First-principles data

Task: estimate the PET-OMat-S (machine-learned potential) result for the (010) face of Ni1 Pd1 Si2 in Pmn2₁, No. 31 (16.1-Å-thick slab).
Answer: surface energy 1.45 J/m²

Q: What does DFT (PBEsol) give for a (110) surface slab of cadmium selenide (CdSe) (thickness: approx. 9 Å)?
A: The ionization potential is 5.72 eV.

Task: estimate the DFT (PBEsol) result for the (100) face of ordered Sn₀.₅Ge₀.₅O₂ in Pmn2₁, No. 31 (7.7-Å-thick slab).
Answer: ionization potential 6.66 eV

Q: What does DFT (PBE) give for Al5PAs3Sb in Imm2?
A: The calculated widest gap near the Fermi level is 1.102 eV and the calculated gap between filled and empty levels is 1.102 eV.

Q: What does DFT (PBE) give for CdMg2HgSTe3 in Pmm2 (remark: doubtful)?
A: The mean electronic relative permittivity is 7.862 and the long-wavelength refractive index (mean over directions) is 2.804.

Q: What does DFT (PBEsol) give for the neutral tantalum vacancy (V_Ta) in ordered Ta₀.₄Nb₀.₆N in P6̄m2, No. 187 (40-atom supercell, referenced to the pure elements)?
A: The defect formation energy is 3.91 eV.

Q: What does DFT (PBEsol) give for the (010) face of Ni2 Pd3 Pt1 Si3 in Amm2, No. 38 (21.1-Å-thick slab)?
A: The work function is 4.79 eV.

Q: What does AM05 give for a neutral gallium self-interstitial (Gaᵢ) in Ga1 In2 O6 Y1 in R3, No. 146 (40-atom supercell, referenced to the pure elements) (remark: doubtful: it includes the strain energy of another functional's geometry)?
A: The defect formation energy is 3.08 eV.

Task: estimate the DFT (PBEsol) result for YScN2 in P4/mmm.
Answer: volume 12.9 Å³ per atom

Task: estimate the DFT (PBEsol) result for the (010) face of ordered In₀.₅Ga₀.₅N in Cm, No. 8 (5.0-Å-thick slab).
Answer: surface energy 1.60 J/m²

Task: estimate the DFT (LDA) result for bcc Fe in Im-3m.
Answer: density of states within about 0.4 eV of the Fermi level 0.918 states/eV per atom

Q: What does PBE+D3(BJ) give for a freestanding sheet of C1 I1 Y1 in C2/m, No. 12 (1L)?
A: The work function is 4.36 eV.

Q: What does revPBE give for Li3 Te3 Tl1 in Pm3̄m, No. 221?
A: The volume is 32.8 Å³ per atom.

Q: What does r2SCAN+D3(BJ) give for a freestanding sheet of Mo1 Re1 S3 Se1 in Pm, No. 6 (2L)?
A: The cleavage energy is 0.49 J/m².

Q: What does DFT (LDA) give for Cd1 Pb1 Pt1 in P4/nmm, No. 129 (remark: doubtful: the k-mesh, or the interpolation on it, may be too coarse)?
A: The density of states at the Fermi level is 0.429 states/eV per atom.

Task: estimate the DFT (PBE) result for I6 In1 Pb2 Tl1 in Amm2, No. 38.
Answer: energy of formation -0.74 eV per atom